Compound; Space group; Theory; Result
Pb2MnF11; No. 72; r²SCAN; sizes of spin moments (with spin-orbit coupling, Mn) 3.19 μB
Sc2VCo3; P63/mmc; r²SCAN; states at the Fermi level 0.80 per eV per atom
Y4PtPTe2; No. 10; r2SCAN+rVV10; "permittivity at 633 nm (ε1) 6.2; permittivity at 633 nm (ε2) 3.1"
C15H14INO; No. 4; r2SCAN+rVV10 shifted to the HSE06 gap; "refractive index at long wavelengths 1.90; electronic permittivity 3.59; refractive index at 589 nm 1.98; birefringence at long wavelengths 0.332; birefringence at 589 nm 0.404; Abbe number 13"
Cu2Au; No. 62; r²SCAN; "colour CIELAB (L*) 84; colour CIELAB (a*) 0.00; colour CIELAB (b*) 11; colour CIELAB (C*) 11"
MgPdRh2O6; No. 65; r²SCAN; "nearest neighbours (Pd–O) 1.94 Å; nearest neighbours (Rh–O) 1.98 Å; nearest neighbours (Mg–O) 2.17 Å"
Nb3BrCl7; No. 8; r2SCAN+rVV10; "shear modulus 17.7 GPa; Young's modulus 44.6 GPa; Poisson ratio 0.26; density 4.00 g/cm³; hydrostatic bulk modulus 23.7 GPa; universal anisotropy index 6.2"
MgCrFe2B4; No. 47; r²SCAN; formation energy -0.24 eV per atom